SiGe [Fmmm], P = 3 GPa; M06-SX; theoretical band gap: 0.28 eV [lab value: Si0.5Ge0.5 (alloy, amorphous): optical gap = 1.45 eV (film, hydrogenated a-Si,Ge:H, about 50 at.% Ge, glow discharge, Tauc plot)]